Simulation summary

formula; symmetry; system; theory; result
Heusler Co2FeSi; -; ε_biax = +1.5% in the (001) plane; PBEsol+DMFT; "largest screened d-shell local moment in the paramagnetic phase 2.522 μB; instantaneous d-shell moment (maximum over sites) 2.727 μB"
1T-palladium diselenide; -; [0001]–[1-100] shear strain: +1.5%; PBEsol+DMFT; "largest screened d-shell local moment in the paramagnetic phase 0.045 μB; instantaneous d-shell moment (maximum over sites) 0.960 μB; quasiparticle mass enhancement 1.035"
Ga2 Hf3 Ru1; P4/mmm; -; PBEsol+DMFT; "largest screened d-shell local moment in the paramagnetic phase 0.147 μB; instantaneous d-shell moment (maximum over sites) 1.514 μB; quasiparticle mass enhancement 1.064"
TaRuNi4; F-43m; -; PBEsol+DMFT; "largest screened d-shell local moment in the paramagnetic phase 0.273 μB; instantaneous d-shell moment (maximum over sites) 1.532 μB; quasiparticle mass enhancement 1.576"